First-principles data

crystal & space group & system & functional & remark & calculated band gap [eV] & measured \\
\hline
Al$_{2}$Ga$_{2}$SSe$_{3}$ & #156 & under 1 GPa pressure & rev-vdW-DF2 & - & 0.9 & - \\
MgPb$_{3}$S$_{4}$ & #12 & (001) biaxial strain, ε$_{∥}$ = +2%, ε$_{⊥}$ = 0 & AK13 & - & 2.2 & - \\
B$_{2}$GeMgO$_{6}$ & #148 & - & TM & - & 4.7 & - \\
HfN$_{5}$Ti$_{4}$ & #71 & uniaxially strained by -0.5% along [010] & LAK & - & 0.0 & - \\
Ag$_{2}$AlInSTe$_{3}$ & #1 & - & HSE06 & - & 1.6 & - \\
NbO$_{8}$ScTaY & #3 & under uniaxial strain of +3% in the [100] direction, other dimensions fixed & r²SCAN & - & 4.1 & - \\
Al$_{5}$Co$_{2}$Ni$_{2}$W & #160 & - & HSEsol & - & 0.0 & - \\
InSb$_{3}$Te$_{6}$ & #160 & - & r2SCAN+D3(BJ) & - & 0.0 & - \\
Ag$_{4}$CoCu$_{4}$ & #139 & - & HSE06 & not the ground state & 0.0 & - \\
GeSi$_{5}$Ti$_{3}$ & #5 & - & HSE06 & - & 0.0 & - \\
CoMn$_{4}$Ni$_{4}$Pt & #83 & (001) plane strained biaxially by +1% & HSE06 & not the ground state & 0.0 & - \\
famatinite (Cu$_{3}$S$_{4}$Sb) & - & uniaxially strained by +0.8% along [110] & r²SCAN & - & 0.0 & unstrained Cu3S4Sb (famatinite, I-42m): band gap 0.74 eV (298 K) \\
NbTaV$_{5}$ & #2 & - & SOGGA11 & - & 0.0 & - \\
AuSbSn & #198 & (001) biaxial strain, ε$_{∥}$ = +3%, ε$_{⊥}$ = 0 & GGA-PBEsol & - & 0.0 & - \\
Ca$_{2}$O$_{6}$SnTi & #225 & using the Pb$_{2}$TiSnO$_{6}$ cell parameters & r²SCAN & - & 3.4 & - \\
Al$_{3}$Ni$_{2}$ & #139 & - & AM05 & - & 0.0 & - \\